Computed values

When UPt6Sn (No. 123) is calculated with DFT-r2SCAN, the mass density is 18.50 g/cm^3, the ΔE vs. competing phases is 43 meV/atom, the cohesive energy (E_coh) is 5.94 eV/atom and the N(EF) is 0.43 per eV per atom.

When ZrZn2Al (No. 123) is calculated with DFT-PBEsol, the mass density is 6.38 g/cm^3 and the N(EF) is 0.33 per eV per atom.

When Cd3Al2Si3O12 garnet is calculated with DFT-r2SCAN, the mass density is 5.36 g/cm^3, the ΔE vs. competing phases is -20 meV/atom and the cohesive energy (E_coh) is 5.55 eV/atom.

When BeGaAlO4 (No. 62) is calculated with DFT-PBEsol, the mass density is 4.66 g/cm^3 and the ΔE vs. competing phases is -12 meV/atom.

We ran DFT-PBEsol on LaHfN2 (No. 166) and found that its mass density is 10.16 g/cm^3, its ΔE vs. competing phases is 85 meV/atom and its N(EF) is 0.31 per eV per atom.

We ran DFT-PBEsol on NaMg4Ta4WRu2 (No. 123) and found that its mass density is 9.00 g/cm^3, its ΔE vs. competing phases is 45 meV/atom and its N(EF) is 0.59 per eV per atom.

When HfZr2TiFe6Al2 (No. 156) is calculated with DFT-r2SCAN, the mass density is 7.48 g/cm^3, the ΔE vs. competing phases is 11 meV/atom, the cohesive energy (E_coh) is 5.11 eV/atom and the N(EF) is 0.53 per eV per atom.

We ran DFT-r2SCAN on Ta5Au4C3 (No. 166) and found that its mass density is 16.31 g/cm^3, its ΔE vs. competing phases is 35 meV/atom, its cohesive energy (E_coh) is 6.79 eV/atom and its N(EF) is 0.56 per eV per atom.

We ran DFT-r2SCAN on Sr21Eu2O24 (No. 10) and found that its mass density is 5.16 g/cm^3, its ΔE vs. competing phases is 17 meV/atom and its cohesive energy (E_coh) is 5.32 eV/atom.

When CsBaBi2Nb3O12 (No. 8) is calculated with DFT-r2SCAN, the mass density is 6.35 g/cm^3, the ΔE vs. competing phases is 84 meV/atom and the cohesive energy (E_coh) is 5.65 eV/atom.

When V5Al17 (No. 139) is calculated with DFT-r2SCAN, the mass density is 3.62 g/cm^3, the ΔE vs. competing phases is 34 meV/atom, the cohesive energy (E_coh) is 4.11 eV/atom and the N(EF) is 0.17 per eV per atom.

We ran r2SCAN+rVV10 on Rb2LiSbCl6 (No. 225) and found that its mass density is 3.12 g/cm^3, its ΔE vs. competing phases is 17 meV/atom and its cohesive energy (E_coh) is 3.18 eV/atom.